Calculated properties

Q: What does r²SCAN give for WBiO3 (Pm-3m, cubic)?
A: The volume is 12.9 Å³/atom.

Q: What does r²SCAN give for Au2Li7N3 (R-3m, rhombohedral)?
A: The density is 5.82 g/cm³, the energy above competing phases is 80 meV/atom and the cohesive energy is 3.06 eV/atom.

Task: estimate the r²SCAN result for CuPd2Ca2 (Immm, orthorhombic).
Answer: phonon-limited resistivity at 300 K 7.8 μΩ cm

Task: estimate the GGA-PBE result for Bi2PbO4 (Cmc21, orthorhombic).
Answer: density 7.85 g/cm³, energy above competing phases 11 meV/atom and cohesive energy 4.08 eV/atom

Task: estimate the vdW-DF-cx result for MoTeSe (P-6m2, hexagonal).
Answer: volume 22.2 Å³/atom

Q: What does r²SCAN+rVV10 give for LaGeBi (Cmcm, orthorhombic)?
A: The volume is 28.3 Å³/atom.

Q: What does AMSET (r²SCAN's bands fitted to HSE06's, with spin-orbit coupling) give for Mg2Ba2GeN4 (Ibam, orthorhombic) (temperature: 300, bands: hse06, carriers: electrons, doping: 19)?
A: The mobility of electrons at 300 K by AMSET is 15 cm²/(V s), the mobility of electrons at 300 K by AMSET along the second-best axis is 18 cm²/(V s), the share of polar phonons in the pure crystal's scattering of electrons at 300 K is 99 %, the rate at which polar phonons scatter electrons in the pure crystal at 300 K is 160.9 per ps, the mobility with 10¹⁹ electrons per cm³ at 300 K by AMSET is 27 cm²/(V s) and the conductivity with 10¹⁹ electrons per cm³ at 300 K by AMSET is 43 S/cm.

Task: estimate the r²SCAN result for modified-fluorite ruthenium dioxide.
Answer: net magnetic moment 0.00 μB/atom

Q: What does HSE give for Cu4CaP2 (R-3m, rhombohedral)?
A: The net magnetic moment is 0.00 μB/atom.

Q: What does r²SCAN give for AlMg2LiS4 (I-4, tetragonal)?
A: The energy above competing phases is 24 meV/atom.

Task: estimate the r²SCAN+rVV10 result for LiAlCl4 (Pmn21).
Answer: density 1.99 g/cm³, energy above competing phases -7 meV/atom and cohesive energy 3.72 eV/atom

Q: What does vdW-DF3-opt2 give for TaSeS (P3m1)?
A: The density is 7.98 g/cm³, the energy above competing phases is 24 meV/atom and the states at Fermi level is 0.53 per eV per atom.